DFT results

Formula	Symmetry	System	Functional	Result	observed
orthorhombic bismuth niobate	-	-	HSE	phonon thermal conductivity in the direction of highest conductivity at 300 K from HSE06 Boltzmann transport calculations 3.30 W m⁻¹ K⁻¹	-
TaMo3 intermetallic	Imma, no. 74	(011) surface plane	r²SCAN	E_vac − E_F 4.3 eV	-
In3AsTe3	Cm	(310) surface	r2SCAN+rVV10	surface energy σ 0.5 J/m²	-
SbB3N3	P3	-	HSE	calculated smallest direct gap 1.44 eV	-
YTiNbO6	P21/c	-	r²SCAN	calculated density 5.12 g cm⁻³; energy relative to competing phases 7 meV/atom; E_coh 7.00 eV atom⁻¹	-
cesium praseodymium cobalt sulfide (CsPrCoS3)	Cmcm, no. 63	(130) surface plane	r2SCAN+rVV10	surface energy σ 0.5 J/m²	-
VW3 intermetallic	Fm-3m, no. 225	-	r2SCAN, from the Fermi surface	⟨ħω_p⟩ 6.88 eV	-
ZrTi2 intermetallic	Cmcm, no. 63	-	r²SCAN	V/N 20 Å3/atom	-
γ′-V2O5	Pnma	-	r2SCAN+U	high-frequency dielectric constant ε_∞ 4.94; frequency of the lowest-lying optical mode 55 cm⁻¹; highest Γ-point phonon frequency including LO–TO splitting 1084 cm⁻¹; refractive index for light polarised along the slowest principal axis 2.48; largest principal value of Z*(V) 8.45 e	V2O5 (Pmmn): electronic permittivity 4
TaFe2Ru9Ga6 intermetallic	P-31m, no. 162	double counting: fixed, bands: r2scan, kelvin: 600	r2SCAN+DMFT at 600 K with a fixed double counting	relative resistivity variation (assumed scattering rate 1/τ → 0.1/τ) 27 %; κ_e(600 K) from paramagnetic DMFT 11.0 W m⁻¹ K⁻¹	-
K4Hf2(O2)F10	C2/m	-	r2SCAN0	calculated smallest direct gap 7.67 eV; calculated density 4.65 g cm⁻³; energy relative to competing phases 57 meV/atom	-
CdGa18P18S	R3, no. 146	start: r²SCAN	GW (G₀W₀@r2SCAN)	calculated energy band gap 2.4 eV	-